Relaxed structures from a DFT study of these cases:
- an O vacancy with added 2 H near the interface of amorphous HfO2 on amorphous Al2O3
- an O vacancy near the interface of amorphous HfO2 on amorphous Al2O3

They can include metastable forms and reference structures, such as a clean host or a free molecule. Learned potentials proposed many of the starting structures, and made any amorphous part.

A periodic cell (Al52H2Hf40O157), relaxed in r2SCAN:
251
Lattice="11 0 0 0 11 0 0 0 23.3476" pbc="T T T"
Al 3.322 7.168 0.025
O 0.756 4.508 0.144
Hf 0.058 6.544 0.287
Hf 1.22 9.494 0.295
Hf 4.697 2.252 0.424
O 2.452 0.154 0.544
O 9.669 3.077 0.498
O 3.768 5.451 0.529
O 7.088 7.247 0.635
Hf 8.177 1.825 0.792
Hf 4.489 9.992 1.026
Hf 8.034 8.942 1.074
O 1.791 7.633 1.155
O 9.999 8.182 1.155
O 4.418 7.838 1.35
O 8.606 10.968 1.466
O 7.482 4.96 1.578
O 0.972 1.902 1.663
Hf 5.368 5.786 1.818
O 6.303 9.838 1.799
O 5.066 3.714 1.927
O 4.408 1.098 2.012
O 10.17 5.575 2.005
Hf 0.046 3.724 2.126
O 0.836 9.93 2.28
O 7.053 1.749 2.574
Hf 2.322 0.705 2.758
O 3.419 9.893 2.779
O 1.675 4.371 2.926
Hf 2.86 7.949 3.093
Hf 10.594 8.491 3.127
O 8.398 9.045 3.159
Hf 8.449 5.242 3.317
O 3.878 6.244 3.291
Hf 7.37 10.901 3.38
O 9.547 3.45 3.537
O 6.573 6.411 3.483
Hf 5.295 2.56 3.621
O 1.076 7.302 3.554
O 3.452 1.831 4.112
O 9.384 6.981 4.115
O 7.089 3.94 4.339
O 8.971 0.543 4.466
O 1.257 0.823 4.455
O 4.544 4.16 4.537
Hf 2.639 4.988 4.507
Hf 7.415 7.904 4.69
O 6.284 9.7 4.657
O 10.71 9.194 4.982
O 6.476 1.469 5.087
Hf 8.386 2.487 5.058
O 3.102 8.265 5.184
Hf 10.756 0.118 5.519
O 1.843 3.45 5.531
Hf 5.743 5.482 5.577
O 1.254 6.05 5.728
O 7.769 6.038 5.724
O 5.718 7.527 5.816
O 4.171 0.218 6.002
Hf 10.375 7.182 6.043
Hf 4.664 9.273 5.989
Hf 2.634 1.604 6.103
O 10.03 5.082 6.131
O 10.236 2.068 6.186
O 8.53 8.601 6.18
O 3.806 5.738 6.33
O 4.388 2.775 6.933
O 8.044 3.146 6.909
O 1.416 10.991 6.851
Hf 0.631 4.153 6.987
Hf 2.525 7.104 7.02
Hf 5.636 1.216 7.171
O 0.781 8.213 7.221
O 9.883 10.606 7.413
O 7.71 0.786 7.541
O 6.264 5.018 7.487
Hf 8.401 5.092 7.501
Hf 7.928 9.803 7.6
O 5.874 10.026 7.604
O 1.534 2.412 7.777
O 3.658 8.652 7.816
O 9.512 6.938 7.857
Hf 9.409 1.796 8.105
O 1.576 5.538 8.155
O 10.027 3.817 8.369
Hf 0.612 9.909 8.386
O 3.872 0.728 8.55
Hf 4.959 4.028 8.686
O 6.012 2.313 8.918
O 10.975 0.79 9.365
O 3.179 3.457 9.403
O 8.412 9.24 9.396
Hf 4.276 9.9 9.394
Hf 2.241 1.618 9.526
O 8.355 5.484 9.544
O 4.225 5.821 9.541
O 2.131 10.322 9.712
Hf 9.416 7.329 9.889
O 0.075 8.597 9.93
O 8.886 2.201 10.033
Hf 2.212 5.202 10.047
O 5.761 8.432 10.049
O 5.893 10.92 10.311
O 0.685 3.901 10.352
Hf 9.593 4.091 10.541
O 2.318 7.167 10.512
O 5.665 3.92 10.787
Hf 5.699 1.843 10.891
Hf 4.491 7.203 10.975
O 10.442 6.085 11.091
Hf 7.263 9.625 11.088
O 3.795 1.516 11.177
Hf 10.241 0.967 11.332
O 3.659 9.102 11.266
Hf 1.553 8.928 11.434
O 1.387 1.556 11.463
O 8.334 7.869 11.503
H 2.643 4.241 11.661
O 8.236 0.315 11.77
O 10.345 2.826 12.111
Al 1.125 3.395 12.081
O 8.239 4.428 12.079
Al 6.506 4.728 12.078
O 6.106 6.468 12.068
O 0.001 10.193 12.09
H 3.416 6.238 12.402
Al 2.78 1.256 12.677
O 6.486 2.098 12.74
Al 10.752 6.313 12.826
Al 7.455 7.324 12.993
O 1.087 7.534 12.976
O 6.811 9.106 13.01
O 0.741 4.871 13.136
O 2.128 10.523 13.227
Al 8.117 1.336 13.355
O 2.197 2.824 13.467
O 4.291 0.648 13.597
O 9.851 0.794 13.638
O 9.045 6.356 13.598
Al 2.651 6.726 13.774
O 6.552 4.586 13.881
Al 0.342 10.71 13.894
Al 8.353 4.55 13.988
O 3.509 8.27 14.101
Al 5.633 1.556 14.22
O 8.634 2.821 14.294
Al 3.587 10.086 14.281
O 7.03 0.474 14.554
O 4.341 5.891 14.574
Al 1.515 4.097 14.689
Al 6.831 9.706 14.689
O 6.729 7.321 14.76
Al 10.232 2.145 14.907
O 0.824 1.179 14.987
Al 4.88 7.554 15.081
Al 5.361 4.617 15.164
O 1.914 5.863 15.164
O 10.804 9.635 15.196
O 5.188 9.531 15.345
O 5.208 2.795 15.428
O 10.825 3.836 15.35
O 8.227 9.17 15.631
O 8.405 5.206 15.809
O 3.121 10.898 15.788
Al 8.207 7.284 15.885
O 2.391 3.244 16.035
Al 2.19 1.393 16.059
O 9.982 7.072 16.215
O 9.598 1.219 16.291
Al 9.318 10.417 16.356
Al 10.242 5.187 16.454
Al 0.053 8.456 16.491
O 4.305 7.372 16.745
O 5.837 4.889 16.912
Al 2.249 6.258 16.883
Al 4.364 10.322 17.018
Al 5.502 2.405 17.199
O 1.612 7.931 17.169
Al 7.628 4.671 17.349
O 5.327 0.73 17.411
O 7.242 2.857 17.394
O 0.701 5.51 17.41
O 7.366 7.158 17.495
Al 8.508 1.657 17.567
O 10.358 9.699 17.627
O 8.027 10.972 17.628
O 2.491 1.574 17.773
Al 2.523 3.411 17.822
Al 5.63 7.634 17.85
O 9.563 4.375 17.943
O 3.181 5.198 17.976
O 5.525 9.346 18.065
O 2.958 10.082 18.195
O 4.401 3.178 18.447
Al 4.904 4.993 18.487
Al 2.122 8.67 18.693
Al 6.871 10.266 18.707
O 1.149 3.55 18.984
O 9.146 2.046 19.139
Al 0.133 5.058 19.071
O 7.611 5.131 19.096
O 5.343 6.591 19.211
Al 10.698 10.373 19.23
Al 2.696 0.513 19.253
Al 8.02 6.97 19.281
O 9.741 6.875 19.528
O 7.663 8.858 19.502
O 0.862 0.626 19.556
Al 8.806 3.831 19.589
O 0.684 8.99 19.69
O 3.065 7.916 19.947
O 1.115 6.253 20.002
O 6.718 0.43 20.111
Al 1 2.292 20.207
O 2.751 1.988 20.311
O 5.361 4.438 20.299
Al 3.979 3.208 20.402
O 9.457 10.769 20.391
Al 8.279 1.274 20.533
Al 0.015 7.563 20.482
O 3.788 10.644 20.537
O 10.238 4.244 20.559
Al 2.697 6.308 20.792
O 7.831 3.031 20.863
Al 5.741 6.098 21.004
O 7.29 6.982 21.03
O 2.99 4.531 21.138
Al 3.998 8.888 21.136
Al 7.267 8.725 21.207
Al 5.293 0.296 21.261
O 5.067 2.235 21.436
O 5.681 9.372 21.517
Al 6.385 3.49 21.651
O 4.335 6.971 21.729
O 0.481 2.422 21.911
Al 9.565 10.623 22.136
O 0.096 8.11 22.197
O 8.5 1.007 22.307
Al 10.383 3.883 22.347
O 6.399 5.097 22.432
O 1.949 6.351 22.445
O 8.401 9.309 22.438
O 9.459 5.567 22.731
O 3.144 8.979 22.773
Al 2.511 4.564 22.909
O 0.116 10.97 22.857
O 5.173 0.357 23.043
O 2.83 2.794 23.242
Al 1.355 1.541 23.273
O 6.625 2.708 23.294
Al 7.788 5.742 23.329

A periodic cell (Al52H2Hf40O157, charge +3, net moment 1 μB), relaxed in r2SCAN:
251
Lattice="11 0 0 0 11 0 0 0 23.3476" pbc="T T T"
Al 3.328 7.176 0.019
O 0.757 4.52 0.135
Hf 0.059 6.56 0.257
Hf 1.236 9.507 0.29
Hf 4.694 2.268 0.432
O 9.676 3.097 0.497
O 3.769 5.462 0.535
O 2.469 0.164 0.561
O 7.096 7.281 0.614
Hf 8.192 1.841 0.785
Hf 4.509 9.999 1.032
O 10.029 8.211 1.143
Hf 8.059 8.957 1.068
O 1.8 7.64 1.158
O 4.424 7.841 1.349
O 7.487 4.992 1.532
O 8.613 10.99 1.494
O 0.972 1.9 1.668
Hf 5.386 5.8 1.795
O 6.324 9.844 1.81
O 5.079 3.733 1.935
O 4.425 1.116 2.03
O 10.191 5.602 1.991
Hf 0.067 3.732 2.098
O 0.867 9.935 2.292
O 7.093 1.786 2.613
Hf 2.333 0.703 2.754
O 3.452 9.897 2.796
O 1.712 4.374 2.883
Hf 2.874 7.949 3.04
Hf 10.627 8.49 3.112
Hf 8.473 5.266 3.241
O 8.43 9.058 3.16
O 3.914 6.26 3.313
Hf 7.417 10.92 3.346
O 9.565 3.475 3.512
O 6.607 6.429 3.481
Hf 5.293 2.564 3.61
O 1.104 7.305 3.57
O 3.46 1.834 4.122
O 9.382 6.986 4.117
O 7.131 4.014 4.357
O 8.977 0.599 4.495
O 1.279 0.819 4.474
Hf 2.656 4.977 4.463
O 4.56 4.154 4.556
Hf 7.426 7.932 4.678
O 6.321 9.757 4.669
Hf 8.399 2.555 5.039
O 10.715 9.219 4.967
O 6.47 1.564 5.144
O 3.098 8.313 5.171
Hf 10.745 0.135 5.487
O 1.846 3.44 5.498
Hf 5.746 5.521 5.548
O 1.219 6.012 5.7
O 7.746 6.14 5.815
O 5.686 7.567 5.764
Hf 4.698 9.325 5.94
O 4.192 0.266 6.019
Hf 10.341 7.175 6.017
Hf 2.63 1.616 6.093
O 9.969 5.069 6.106
O 10.302 2.146 6.194
O 8.546 8.637 6.181
O 3.795 5.752 6.314
Hf 2.534 7.19 6.844
O 1.435 0.014 6.876
O 8.072 3.155 6.936
Hf 0.575 4.123 6.883
O 4.376 2.814 6.991
Hf 5.671 1.252 7.133
O 0.76 8.225 7.184
O 9.897 10.643 7.4
O 7.716 0.789 7.545
O 6.245 5.024 7.483
Hf 8.371 5.117 7.5
Hf 7.946 9.812 7.607
O 5.87 10.046 7.605
O 1.58 2.475 7.809
O 3.637 8.669 7.795
O 9.52 6.933 7.861
Hf 9.41 1.822 8.075
O 1.501 5.587 8.119
Hf 0.62 9.912 8.331
O 10.074 3.842 8.412
O 3.856 0.745 8.575
Hf 4.951 4.011 8.63
O 6.023 2.33 8.924
Hf 4.303 9.912 9.315
O 0.004 0.806 9.355
O 4.143 5.878 9.448
O 8.526 9.278 9.405
Hf 2.212 1.599 9.537
O 3.192 3.47 9.546
O 8.338 5.49 9.556
O 2.115 10.333 9.736
Hf 2.157 5.149 9.842
Hf 9.448 7.312 9.866
O 5.869 8.385 9.945
O 0.221 8.491 9.916
O 8.879 2.185 10.004
O 5.892 10.889 10.35
O 0.805 3.863 10.511
Hf 9.564 4.082 10.518
O 5.602 3.942 10.81
Hf 5.675 1.843 10.877
Hf 4.684 7.169 10.862
O 10.453 6.02 11.043
O 2.302 6.845 11.045
O 3.66 8.936 11.074
Hf 7.325 9.635 11.069
O 3.77 1.499 11.171
Hf 10.215 0.931 11.275
Hf 1.547 9.018 11.394
O 1.335 1.518 11.526
O 8.373 7.855 11.488
O 8.264 0.302 11.771
H 2.434 6.454 11.992
O 0.014 10.194 12.047
O 10.227 2.763 12.113
O 8.237 4.394 12.058
Al 6.514 4.681 12.087
O 6.137 6.45 12.071
Al 0.933 3.26 12.19
Al 2.801 1.258 12.667
O 6.493 2.085 12.718
Al 10.663 6.236 12.787
Al 7.502 7.316 12.982
O 0.746 7.668 13.01
O 6.842 9.096 12.971
O 0.699 4.834 13.128
O 2.19 10.488 13.125
Al 8.139 1.328 13.35
O 2.256 2.918 13.365
O 4.277 0.679 13.629
O 9.019 6.297 13.57
O 9.849 0.721 13.695
H 0.475 8.284 13.815
O 6.567 4.573 13.879
Al 0.391 10.705 13.856
Al 8.353 4.524 14.002
Al 2.917 6.567 13.969
O 3.553 8.226 14.045
Al 5.65 1.564 14.227
O 8.643 2.799 14.302
Al 3.608 10.068 14.265
O 7.046 0.475 14.544
O 4.46 5.908 14.556
Al 6.875 9.71 14.644
Al 1.513 4.07 14.708
O 6.802 7.364 14.75
Al 10.216 2.098 14.945
O 0.231 9.277 14.872
O 0.852 1.153 14.952
Al 4.985 7.629 15.092
Al 5.428 4.601 15.203
O 1.952 5.805 15.209
O 5.222 9.531 15.28
O 5.232 2.807 15.432
O 10.824 3.798 15.352
O 8.294 9.218 15.611
O 8.393 5.206 15.81
O 3.095 10.821 15.777
Al 8.234 7.283 15.915
O 2.396 3.191 16.014
Al 2.205 1.338 16.072
O 10 7.069 16.185
O 9.559 1.22 16.342
Al 0.101 8.454 16.413
Al 10.207 5.154 16.461
Al 9.101 10.489 16.526
O 4.381 7.409 16.715
O 5.848 4.924 16.927
Al 2.173 6.218 16.947
Al 4.344 10.303 17.034
Al 5.483 2.395 17.212
O 1.621 7.9 17.175
O 5.289 0.727 17.353
O 7.207 2.874 17.429
Al 7.63 4.678 17.382
O 0.646 5.479 17.422
O 7.394 7.186 17.507
O 10.413 9.781 17.463
Al 8.51 1.744 17.635
O 7.968 0.049 17.75
O 2.494 1.545 17.772
Al 2.529 3.376 17.823
O 9.502 4.326 17.922
Al 5.656 7.647 17.87
O 3.173 5.19 17.965
O 5.534 9.363 18.07
O 2.953 10.072 18.204
O 4.387 3.179 18.437
Al 4.896 4.998 18.497
Al 2.119 8.659 18.692
Al 6.834 10.266 18.807
O 1.143 3.538 18.972
Al 0.137 5.053 19.104
O 7.607 5.151 19.123
O 9.169 2.074 19.193
O 5.341 6.602 19.217
Al 10.699 10.39 19.171
Al 2.698 0.504 19.271
Al 8.023 6.969 19.315
O 0.864 0.621 19.549
O 9.745 6.854 19.52
O 7.648 8.848 19.537
Al 8.795 3.856 19.628
O 0.634 8.979 19.605
O 1.128 6.266 19.984
O 3.05 7.935 19.965
O 6.706 0.458 20.158
Al 0.995 2.287 20.206
O 2.747 1.99 20.306
O 5.352 4.439 20.288
O 9.456 10.761 20.348
Al 3.965 3.217 20.418
Al 0.013 7.571 20.463
O 3.794 10.651 20.544
Al 8.283 1.288 20.562
O 10.244 4.266 20.56
Al 2.696 6.321 20.8
O 7.829 3.047 20.895
Al 5.729 6.097 21.007
O 2.983 4.543 21.141
O 7.297 6.969 21.071
Al 4 8.896 21.146
Al 5.281 0.315 21.291
Al 7.263 8.713 21.253
O 5.048 2.251 21.461
O 5.682 9.381 21.536
Al 6.372 3.495 21.667
O 4.332 6.981 21.73
O 0.479 2.431 21.908
Al 9.606 10.613 22.094
O 0.108 8.135 22.169
O 8.55 1.004 22.314
Al 10.389 3.891 22.345
O 6.362 5.101 22.444
O 1.946 6.365 22.446
O 8.425 9.323 22.439
O 9.463 5.585 22.715
O 3.15 8.991 22.781
O 0.145 10.978 22.837
Al 2.512 4.572 22.914
O 5.181 0.373 23.064
O 2.826 2.803 23.248
Al 1.359 1.547 23.27
O 6.629 2.706 23.305
Al 7.78 5.783 23.27

A periodic cell (Al52H2Hf40O157, charge +4), relaxed in r2SCAN:
251
Lattice="11 0 0 0 11 0 0 0 23.3476" pbc="T T T"
Al 3.321 7.161 0.036
O 0.753 4.509 0.132
Hf 0.062 6.548 0.229
Hf 1.215 9.485 0.308
Hf 4.687 2.25 0.443
O 9.671 3.091 0.494
O 3.764 5.445 0.541
O 2.453 0.144 0.58
O 7.126 7.27 0.608
Hf 8.185 1.838 0.794
Hf 8.085 8.945 1.049
O 10.072 8.229 1.118
Hf 4.504 9.984 1.053
O 1.784 7.612 1.191
O 4.418 7.817 1.373
O 8.603 10.983 1.483
O 7.484 4.979 1.564
O 0.956 1.891 1.665
Hf 5.386 5.775 1.799
O 6.332 9.81 1.793
O 4.431 1.085 2.038
O 5.069 3.714 1.95
O 10.191 5.612 1.998
Hf 0.045 3.724 2.087
O 0.88 9.901 2.319
O 7.101 1.77 2.647
Hf 2.316 0.677 2.745
O 3.46 9.872 2.836
O 1.703 4.348 2.885
Hf 2.896 7.923 3.087
Hf 10.659 8.404 3.104
O 8.46 9.028 3.142
Hf 8.475 5.263 3.286
O 3.936 6.234 3.344
Hf 7.405 10.879 3.321
O 9.55 3.467 3.518
O 6.606 6.433 3.484
Hf 5.285 2.559 3.635
O 1.144 7.226 3.644
O 3.429 1.834 4.104
O 9.432 6.979 4.136
O 7.091 3.976 4.337
Hf 2.619 4.964 4.444
O 8.95 0.537 4.497
O 1.248 0.797 4.454
O 4.532 4.164 4.566
Hf 7.474 7.926 4.685
O 6.328 9.721 4.663
Hf 8.382 2.502 5.016
O 10.766 9.161 4.968
O 6.441 1.557 5.188
O 3.174 8.162 5.248
Hf 10.728 0.097 5.475
O 1.805 3.455 5.518
Hf 5.807 5.516 5.482
O 7.818 6.047 5.701
O 1.368 6.007 5.835
O 5.753 7.532 5.826
O 4.154 0.221 6.033
Hf 2.591 1.598 6.036
Hf 10.471 7.206 6.027
Hf 4.705 9.295 5.955
O 10.099 5.117 6.144
O 10.278 2.06 6.169
O 8.568 8.631 6.184
O 3.92 5.539 6.609
O 4.269 2.749 6.84
O 1.429 0.009 6.866
O 8.145 3.177 6.893
Hf 0.684 4.206 7.008
Hf 2.656 7.088 7.055
Hf 5.63 1.231 7.173
O 0.887 8.203 7.245
O 6.346 5.016 7.431
O 9.912 10.611 7.414
Hf 8.444 5.123 7.464
O 7.704 0.819 7.594
Hf 7.951 9.832 7.589
O 5.88 10.053 7.621
O 1.603 2.474 7.831
O 9.56 6.982 7.838
O 3.684 8.703 7.818
Hf 9.426 1.836 8.04
Hf 4.722 4.173 8.215
O 1.556 5.617 8.325
Hf 0.667 9.916 8.328
O 10.107 3.855 8.415
O 3.896 0.761 8.631
O 5.894 2.546 8.797
O 4.04 6.03 9.317
O -0.001 0.815 9.356
O 8.475 9.279 9.396
Hf 4.301 9.885 9.375
Hf 2.219 1.599 9.547
O 3.246 3.516 9.546
O 8.376 5.53 9.537
Hf 9.44 7.351 9.836
O 2.133 10.391 9.763
O 8.873 2.232 9.987
O 0.237 8.504 9.951
Hf 2.276 5.123 10.085
O 5.822 8.461 10.063
O 5.843 10.995 10.4
O 0.837 3.817 10.539
Hf 9.563 4.114 10.503
Hf 5.559 2.058 10.752
O 5.519 4.102 10.921
Hf 4.718 7.035 10.885
O 3.437 8.615 10.935
O 10.514 6.052 10.988
Hf 7.278 9.693 11.063
Hf 10.159 0.946 11.232
O 3.697 1.595 11.198
O 8.459 7.934 11.521
Hf 1.457 9.079 11.472
O 1.284 1.467 11.574
O 8.274 0.326 11.769
O 2.961 6.027 11.914
O 10.177 2.763 12.128
O 8.286 4.467 12.075
Al 6.552 4.73 12.132
O 6.236 6.5 12.094
O 10.927 10.222 12.095
Al 0.877 3.145 12.175
O 6.462 2.113 12.628
H 1.455 5.297 12.574
Al 2.779 1.279 12.688
Al 10.594 6.436 12.705
O 0.929 7.612 12.871
O 0.662 4.913 13.017
Al 7.531 7.396 12.986
O 6.84 9.147 12.97
O 2.158 10.506 13.126
Al 8.104 1.367 13.32
O 2.186 2.972 13.367
O 4.226 0.716 13.648
O 9.047 6.384 13.591
Al 2.905 6.616 13.663
O 9.802 0.729 13.754
Al 0.361 10.781 13.835
O 6.608 4.61 13.907
O 3.578 8.252 13.905
Al 8.379 4.561 14.017
Al 5.623 1.626 14.153
H 0.485 8.542 14.179
O 8.621 2.825 14.298
Al 3.602 10.075 14.254
O 4.447 5.94 14.399
O 7 0.525 14.513
Al 6.846 9.76 14.638
O 6.795 7.401 14.745
Al 1.564 4.059 14.766
Al 10.179 2.123 14.948
O 0.289 9.251 14.858
O 0.835 1.161 14.964
O 2.015 5.821 15.029
Al 4.948 7.625 15.008
O 10.829 3.852 15.248
Al 5.398 4.658 15.154
O 5.187 9.534 15.255
O 5.2 2.858 15.374
O 8.294 9.269 15.583
O 8.431 5.239 15.8
O 3.038 10.775 15.771
Al 8.219 7.326 15.906
O 2.41 3.16 16.019
Al 2.196 1.309 16.092
O 9.991 7.119 16.195
O 9.548 1.265 16.364
Al 10.233 5.199 16.434
Al 0.097 8.453 16.495
Al 9.063 10.537 16.526
O 4.319 7.378 16.641
Al 2.29 6.258 16.814
O 5.846 4.969 16.878
Al 4.326 10.312 17.015
Al 5.475 2.412 17.145
O 1.646 7.914 17.149
O 5.273 0.743 17.27
Al 7.626 4.703 17.341
O 0.732 5.491 17.307
O 7.197 2.908 17.367
O 10.42 9.841 17.418
O 7.369 7.21 17.482
Al 8.47 1.768 17.636
O 7.932 0.073 17.744
O 2.516 1.538 17.777
Al 2.567 3.378 17.818
Al 5.609 7.632 17.814
O 9.571 4.38 17.914
O 3.205 5.182 17.883
O 5.524 9.356 18.023
O 2.959 10.073 18.212
O 4.415 3.181 18.415
Al 4.912 4.993 18.474
Al 2.127 8.654 18.692
Al 6.812 10.262 18.803
O 1.17 3.546 18.937
Al 0.172 5.052 19.021
O 7.61 5.156 19.075
O 9.131 2.114 19.179
O 5.315 6.605 19.183
Al 10.702 10.421 19.164
Al 2.703 0.505 19.284
Al 8.006 6.989 19.284
O 0.869 0.643 19.546
O 9.731 6.883 19.474
O 7.652 8.869 19.522
Al 8.813 3.896 19.626
O 0.613 8.981 19.555
O 1.133 6.274 19.935
O 3.039 7.946 19.982
O 6.691 0.475 20.143
Al 1.006 2.315 20.199
O 2.759 2.007 20.296
O 5.363 4.445 20.284
O 9.454 10.799 20.332
Al 3.982 3.224 20.424
Al 0.004 7.567 20.429
O 10.286 4.273 20.535
Al 8.268 1.316 20.56
O 3.784 10.653 20.561
Al 2.685 6.323 20.798
O 7.856 3.09 20.92
Al 5.72 6.103 21.003
O 7.28 6.972 21.023
O 2.982 4.544 21.134
Al 7.265 8.712 21.237
Al 3.994 8.896 21.166
Al 5.279 0.314 21.297
O 5.059 2.256 21.47
O 5.684 9.382 21.521
Al 6.381 3.504 21.684
O 4.326 6.98 21.734
O 0.477 2.422 21.901
O 0.113 8.11 22.139
Al 9.599 10.63 22.08
O 8.531 1.01 22.311
Al 10.386 3.882 22.328
O 1.942 6.355 22.446
O 8.436 9.32 22.416
O 6.362 5.113 22.455
O 9.457 5.563 22.708
O 3.144 8.976 22.808
O 0.139 10.963 22.837
Al 2.511 4.556 22.912
O 5.166 0.357 23.07
O 2.822 2.785 23.246
Al 1.348 1.532 23.269
O 6.621 2.707 23.323
Al 7.788 5.752 23.303
